Simulation summary

Crystal & Symmetry & Functional & Manganese 3d occupation number per atom & Mean energy of the filled manganese 3d states measured from the Fermi level [eV] & Nickel 3d occupation number per atom & Mean energy of the filled nickel 3d states measured from the Fermi level [eV] & Platinum 5d occupation number per atom & Mean energy of the filled platinum 5d states measured from the Fermi level [eV] \\
\hline
Mn2NiPt8 & C2/m & DFT-r2SCAN & 5.5 & -3.09 & 8.7 & -2.13 & 9.0 & -3.48 \\